{"compound": "ZrSnO4", "space_group": "Cmmm", "method": "SevenNet-l3i5 (machine-learned potential)", "E_form [eV per atom]": -2.5}